Ga₂CuTa in P4/mmm was studied in DFT-r2SCAN, where its volume per atom equals 14.6 Å³ per atom.